At the ωB97M-V/SMD//B3LYP-D4 level, Ge–O bond cleavage in Ge(OH)₃-OGe(OH)₃ (a cluster model of GeO₂) by H₃PO₄ in aqueous solution (no added explicit waters, c(etchant) = 1 mol dm⁻³, via an associative pathway) (remark: this method missed its lab check) shows an E_el(reactant complex) − E_el(separated reactants) of -73.3 kJ/mol, a ΔE_el(separated reactants → TS1, Ge–O formation + H transfer) of -26.6 kJ/mol, an E_el(adduct intermediate) − E_el(separated reactants) of -41.9 kJ/mol, an electronic energy change from the isolated reactants to transition state 2 (Ge-O bond dissociation) of -40.9 kJ/mol and an electronic energy of the post-reaction complex with respect to the separated reactants of -61.1 kJ/mol.
According to ωB97M-V/SMD//B3LYP-D4, neutral aqueous hydrolysis of AlCl₂(H₂O)–OAl(OH)₂(H₂O) (a cluster mimicking Al₂O₃) at the Al–O bond (hydrolysis in pure water, 3 additional explicit water molecules) (remark: this method missed its lab check; includes the metal's uptake of water; the metal may hold too few waters; forms with a further bridge, which can be much lower, were left out) has an E_el(reactant complex) − E_el(separated reactants) of -108.6 kJ/mol, an electronic barrier to Al–O bond scission measured from the separated reactants of -60.7 kJ/mol and an electronic energy of the post-reaction complex with respect to the separated reactants of -87.4 kJ/mol.
At the ωB97M-V/SMD//B3LYP-D4 level, the aqueous Si-Si bond oxidation reaction SiF₃-SiH₃ + H₂SO₅ (cluster model of silicon) (microsolvated by 3 additional waters, 1 M etchant with its components preassociated, oxidation via a stepwise route) (remark: this method missed its lab check) shows an E_el(reactant complex) − E_el(separated reactants) of -18.6 kJ/mol, a ΔE_el(separated reactants → TS1, Si–O formation + H transfer) of 11.7 kJ/mol, an E_el(adduct intermediate) − E_el(separated reactants) of 6.0 kJ/mol, an electronic energy of the second transition state relative to the separated reactants, Si-O forms, Si-Si breaks, O-O breaks and H transfer of 19.7 kJ/mol and an electronic energy of the post-reaction complex with respect to the separated reactants of -574.5 kJ/mol.
At the ωB97M-V/SMD//B3LYP-D4 level, Si–O bond cleavage in Si(OH)₃-OSiH₃ (a cluster model of SiO₂) by H₃PO₄ in aqueous solution (associative pathway, 4 additional explicit waters, etchant concentration 1 mol/L) (remark: this method missed its lab check) shows an E_el(reactant complex) − E_el(separated reactants) of -43.3 kJ/mol, a ΔE_el(separated reactants → TS1, Si–O formation + H transfer) of -16.6 kJ/mol, an E_el(adduct intermediate) − E_el(separated reactants) of -24.3 kJ/mol, a ΔE(TS2, Si–O cleavage + H transfer) vs. separated reactants of 3.2 kJ/mol and an electronic energy of the post-reaction complex with respect to the separated reactants of -37.5 kJ/mol.
At the ωB97M-V/SMD//B3LYP-D4 level, aqueous-phase Si–O bond cleavage by H2O in a Si(CH₃)(OH)₂-OSiH₃ cluster model of low-k organosilicate glass (no added explicit waters, c(etchant) = 1 mol dm⁻³, via an associative pathway) (remark: this method missed its lab check) shows an E_el(reactant complex) − E_el(separated reactants) of -19.8 kJ/mol, an electronic energy of TS1 (Si–O bond formation) relative to the isolated reactants of 80.8 kJ/mol, an E_el(adduct intermediate) − E_el(separated reactants) of 77.2 kJ/mol, a ΔE(TS2, Si–O cleavage + H transfer) vs. separated reactants of 116.9 kJ/mol and an electronic energy of the post-reaction complex with respect to the separated reactants of -1.7 kJ/mol.
At the ωB97M-V/SMD//B3LYP-D4 level, the aqueous cleavage of the Si-O bond of SiH2(GeH3)-OH (a cluster model of SiGe) by water (3 further explicit waters, in pure water, associative path) (remark: this method missed its lab check) shows an E_el(reactant complex) − E_el(separated reactants) of -30.7 kJ/mol, an electronic energy of the first transition state (Si–O bond formation with 2 hydrogen transfers) with respect to the isolated reactants of 45.0 kJ/mol, an E_el(adduct intermediate) − E_el(separated reactants) of 39.6 kJ/mol, an E_el(TS2, Si–O breaking and 2 H transfers) − E_el(separated reactants) of 45.2 kJ/mol and an electronic energy of the post-reaction complex with respect to the separated reactants of -30.5 kJ/mol.
At the ωB97M-V/SMD//B3LYP-D4 level, the aqueous oxidation of the Si-Si bond of SiH(SiH3)F-SiH3 (a cluster model of silicon) by H2O2 with F⁻ (3 further explicit waters, etchant at 1 mol/L, its parts already together, multistep oxidation) (remark: this method missed its lab check) shows an E_el(reactant complex) − E_el(separated reactants) of -36.8 kJ/mol, an E_el(adduct intermediate) − E_el(separated reactants) of -34.4 kJ/mol, an electronic energy of the second transition state relative to the separated reactants (Si-O forms, Si-Si breaks, O-O breaks and 3 H transfers) of 6.6 kJ/mol and an electronic energy of the post-reaction complex with respect to the separated reactants of -596.9 kJ/mol.
At the ωB97M-V/SMD//B3LYP-D4 level, the aqueous cleavage of the Si-P bond of Si(OH)3-PH2 (a cluster model of phosphorus-doped silicon) by OH⁻ (3 further explicit waters, etchant at 1 mol/L, associative path) (remark: this method missed its lab check) shows an E_el(reactant complex) − E_el(separated reactants) of -88.3 kJ/mol, a ΔE_el(separated reactants → TS1, Si–O formation + H transfer) of -39.3 kJ/mol, a relative electronic energy of the first intermediate (adduct, separated reactants = 0) of -76.8 kJ/mol, an electronic energy change from the isolated reactants to transition state 2 (Si-P bond dissociation) of -74.3 kJ/mol, an electronic energy of the second intermediate (bond cleaved, new group on the central atom) relative to the separated reactants of -107.3 kJ/mol and an electronic energy change from the separated reactants to transition state 3 (hydrogen transfer) of -86.2 kJ/mol.
At the ωB97M-V/SMD//B3LYP-D4 level, oxalic-acid-induced rupture of the Ta-O linkage in the TaO(OH)₂-OTaO(OH)₂ cluster (a model of Ta₂O₅) in aqueous solution (1 M etchant, 3 more waters treated explicitly, bond from the metal to the incoming group forms first) (remark: this method missed its lab check; includes the metal's uptake of water; the metal may hold too few waters; forms with a further bridge, which can be much lower, were left out) shows an E_el(reactant complex) − E_el(separated reactants) of -154.7 kJ/mol, an electronic energy of TS1 (Ta–O bond formation) relative to the isolated reactants of -154.2 kJ/mol, a first-intermediate electronic energy (after the metal binds a new group other than water, before bond cleavage) referenced to the reactants at infinite separation of -194.5 kJ/mol, a TS2 electronic energy referenced to the free reactants (Ta-O bond-forming step) of -162.0 kJ/mol, an electronic energy, with respect to the isolated reactants, of the second intermediate with the bond unbroken and a new group other than H2O bound to the metal centre of -226.5 kJ/mol and an E(TS3) − E(separated reactants) for the step with 2 H transfers of -160.8 kJ/mol.
According to ωB97M-V/SMD//B3LYP-D4, aqueous-phase scission of the titanium–oxygen bond in Ti(OH)₃-OTi(OH)₃ (a molecular model for TiO₂) by H₂O₂ (whose oxygen–oxygen bond stays intact) (1 M etchant, 3 more waters treated explicitly, bond from the metal to the incoming group forms first) (remark: this method missed its lab check; includes the metal's uptake of water; the metal may hold too few waters; forms with a further bridge, which can be much lower, were left out) has an E_el(reactant complex) − E_el(separated reactants) of -84.2 kJ/mol, an electronic energy of TS1 (Ti–O bond formation) relative to the isolated reactants of -68.3 kJ/mol, a first-intermediate electronic energy (after the metal binds a new group other than water, before bond cleavage) referenced to the reactants at infinite separation of -78.3 kJ/mol, an electronic energy of the hydrogen-transfer transition state (TS2) referenced to the infinitely separated reactants of -66.0 kJ/mol, an electronic energy, with respect to the isolated reactants, of the second intermediate with the bond unbroken and a new group other than H2O bound to the metal centre of -100.9 kJ/mol and an electronic energy change from the separated reactants to transition state 3 (hydrogen transfer) of -93.2 kJ/mol.
At the ωB97M-V/SMD//B3LYP-D4 level, aqueous Si-N acid hydrolysis of SiF₃-NHSiH₃ (SiN cluster model) with H₃O⁺ (no added explicit waters, c(etchant) = 1 mol dm⁻³, via an associative pathway) (remark: this method missed its lab check; with so few waters the separated reactants lie too high, so the etchant seems too reactive) shows an E_el(reactant complex) − E_el(separated reactants) of -13.8 kJ/mol, an electronic energy of TS1 (Si–O bond formation) relative to the isolated reactants of -13.4 kJ/mol, an E_el(adduct intermediate) − E_el(separated reactants) of -63.8 kJ/mol, a ΔE(TS2, Si–N cleavage + H transfer) vs. separated reactants of 39.3 kJ/mol and an electronic energy of the post-reaction complex with respect to the separated reactants of -116.0 kJ/mol.
According to ωB97M-V/SMD//B3LYP-D4, the oxidation of the Si–H bond in the silicon cluster model Si(SiH₃)₃–H by aqueous H₂O₂ (stepwise oxidative pathway, 1 M etchant, 2 added explicit waters) (remark: this method missed its lab check) has an E_el(reactant complex) − E_el(separated reactants) of -18.4 kJ/mol, an electronic energy of TS1 (Si–O bond formation) relative to the isolated reactants of 77.5 kJ/mol, an E_el(adduct intermediate) − E_el(separated reactants) of 71.3 kJ/mol, a ΔE_TS2 vs. isolated reactants, H-O formation + Si-H scission + O-O scission of 105.7 kJ/mol and an electronic energy of the post-reaction complex with respect to the separated reactants of -435.4 kJ/mol.